DFT-r2SCAN run on Pd4Hf3P3 (Pnma, #62) finished: bandgap calculated with spin–orbit coupling (SOC) = 0.00 eV
DFT-r2SCAN run on InCo2U2 (P4/mbm, #127) finished: bandgap calculated with spin–orbit coupling (SOC) = 0.00 eV
DFT-r2SCAN run on MgIr6Al5 (Immm) finished: bandgap calculated with spin–orbit coupling (SOC) = 0.00 eV
r2SCAN+rVV10 run on Sr8AsP3I4 (R-3m) finished: bandgap calculated with spin–orbit coupling (SOC) = 1.71 eV
DFT-r2SCAN run on Sn3Rh6SrAs (P-6m2, #187) finished: bandgap calculated with spin–orbit coupling (SOC) = 0.00 eV
DFT-r2SCAN run on HfZrSi4 (Amm2) finished: bandgap calculated with spin–orbit coupling (SOC) = 0.00 eV
r2SCAN+rVV10 run on La4BiSeS2 (P2/m) finished: bandgap calculated with spin–orbit coupling (SOC) = 0.00 eV
DFT-r2SCAN run on TaPd9Zn2 (P4/mmm) finished: bandgap calculated with spin–orbit coupling (SOC) = 0.00 eV
r2SCAN+rVV10 run on PmTbIn2Te4 (P2/m) (remark: 4f levels left out) finished: bandgap calculated with spin–orbit coupling (SOC) = 0.00 eV
DFT-r2SCAN run on IrNi2Ba (R-3m, #166) finished: bandgap calculated with spin–orbit coupling (SOC) = 0.00 eV
DFT-r2SCAN run on HfFe6Ge6 (P6/mmm) finished: bandgap calculated with spin–orbit coupling (SOC) = 0.00 eV
DFT-HSE06 run on ordered Sn0.5Ge0.5Sb (R-3m, #166) finished: bandgap calculated with spin–orbit coupling (SOC) = 0.00 eV